rhombohedral Hf8Cd2Al2N5 (R3m, rhombohedral) / r2SCAN / magnetic moment 0.00 μB per atom
monoclinic PtZn3 (Cm, monoclinic) / r2SCAN / magnetic moment 0.00 μB per atom
Na4Pd2Pt2InGa (P2/m) / r2SCAN / magnetic moment 0.00 μB per atom
WSi2N4 (R-3m) / r2SCAN / magnetic moment 0.00 μB per atom
monoclinic Li2TiS3 (C2/m, monoclinic) / r²SCAN+rVV10 / magnetic moment 0.00 μB per atom
orthorhombic Sc2Zr2Ge3Se (Cmcm, orthorhombic) / r2SCAN / magnetic moment 0.00 μB per atom
tetragonal Ni5InS2 (I4/mmm, tetragonal) / r2SCAN (remark: the magnetic order is undecided) / magnetic moment 0.00 μB per atom
rhombohedral Rb3Ti8O8N4 (R32, rhombohedral) / r2SCAN / magnetic moment 0.00 μB per atom
orthorhombic Cu2ZnSiTe4 (Pna21, orthorhombic) / HSE06 / magnetic moment 0.00 μB per atom
monoclinic RbLi2Bi2SbTe3Se3 (C2/m, monoclinic) / r²SCAN+rVV10 / magnetic moment 0.00 μB per atom
monoclinic MgHgAs4 (C2, monoclinic) / r2SCAN / magnetic moment 0.00 μB per atom
monoclinic Y2C3I (C2/m, monoclinic) / rev-vdW-DF2 / magnetic moment 0.00 μB per atom
orthorhombic MnAlTi5TaO16 (Cmm2, orthorhombic) / r²SCAN+U / magnetic moment 0.00 μB per atom
tetragonal Ta4AgSe2 (I4/mmm, tetragonal) / r²SCAN+rVV10 / magnetic moment 0.00 μB per atom
orthorhombic CsZr12Si12Te7Se5I (Amm2, orthorhombic) / r²SCAN+rVV10 / magnetic moment 0.00 μB per atom
ThO2 (P42/mnm) / r²SCAN+rVV10 / magnetic moment 0.00 μB per atom
monoclinic Mg5MnO6 (C2/m, monoclinic) / r²SCAN+U / magnetic moment 0.00 μB per atom
Ag8Mn7HfF48 (P-1) / r²SCAN+U / magnetic moment 0.20 μB per atom
orthorhombic MoSi2CN3 (Pnma, orthorhombic) / r2SCAN / magnetic moment 0.00 μB per atom
Sc4O4N (R-3m) / r2SCAN / magnetic moment 0.00 μB per atom
orthorhombic indium(I) iodide (Pnma, orthorhombic) / HSE06+D3 / magnetic moment 0.00 μB per atom
tetragonal Li2AlBS4 (I-4, tetragonal) / HSE06 / magnetic moment 0.00 μB per atom
tetragonal CsTaTeO6 (P4122, tetragonal) / PBEsol / magnetic moment 0.00 μB per atom
orthorhombic Ca2Pd2Ga (Immm, orthorhombic) / r2SCAN / magnetic moment 0.00 μB per atom
trigonal Nb2MoC3 (P-3m1, trigonal) / r2SCAN / magnetic moment 0.00 μB per atom
orthorhombic Y2BiN (Cmcm, orthorhombic) / r2SCAN / magnetic moment 0.00 μB per atom
orthorhombic Sr2ScAlO5 (Ima2, orthorhombic) / r2SCAN / magnetic moment 0.00 μB per atom
NaFe4As2 (P42/mnm) / r2SCAN / magnetic moment 0.00 μB per atom
tetragonal Ta2RuAu (P4/nmm, tetragonal) / PBEsol / magnetic moment 0.00 μB per atom
tetragonal ScNiBC (P4/nmm, tetragonal) / r2SCAN / magnetic moment 0.00 μB per atom
orthorhombic KScGeO4 (Pnma, orthorhombic) / r²SCAN+rVV10 / magnetic moment 0.00 μB per atom
monoclinic ScWN3 (C2/c, monoclinic) / r2SCAN / magnetic moment 0.00 μB per atom